Simulation summary

Compound & Space group & System & Method & Remark & Theoretical band gap [eV] & expt. \\
\hline
Mg6GeO8 & Fm-3m & -1.6% biaxial strain in the (001) plane & BLYP & - & 4.7 & - \\
Zr₅Sn₂C₃ & R-3m & - & vdW-DF3-opt1 & - & 0.0 & - \\
BaCrSe₃ & Pm-3m & on the lattice of BaMoSe3 & DFT (r2SCAN) & - & 0.0 & - \\
TaNbPt & Fmmm & on the lattice of TaNbNi & HSEsol & - & 0.0 & - \\
ScGaNb2O8 & P-1 & +4.5% biaxial strain in the (010) plane, other dimensions held & hybrid DFT (HSE06) & - & 4.3 & - \\
Mn₂CuC & R-3m & on the lattice of Mn2ZnC & PBEsol+DMFT & - & 0.0 & - \\
Ag2MoTe4 & I-42m & - & GW (G₀W₀@HSE06) & - & 0.9 & - \\
Cs₂MnF₅ & P4/mmm & +1.5% biaxial strain in the (001) plane & hybrid DFT (HSE06) & not the ground state & 3.1 & - \\
Ti₄CoIr₈Al₃ & P4/mmm & at 8 GPa & HSEsol & - & 0.0 & - \\
MgHf₃C & Pm-3m & - & WC & - & 0.0 & - \\
molybdenum diselenide & P-6m2 & at 1 GPa & r2SCAN+rVV10 & - & 1.0 & MoSe2 (layer-type, P63/mmc) at ambient pressure: band gap 1.1 eV \\
CoPt₂ & Immm & spins up-up-down-down & DFT (r2SCAN) & - & 0.0 & - \\
CsKWBr₆ & F-43m & - & HISS & - & 0.0 & - \\
HfTa₂NiSi₄ & Pmm2 & at 3 GPa & DFT (r2SCAN) & - & 0.0 & - \\
Sc3ZrPd2 & P4/mmm & - & hybrid DFT (HSE06) & - & 0.0 & - \\
Al4GaN5 & I-4m2 & - & HSE12 & - & 4.8 & - \\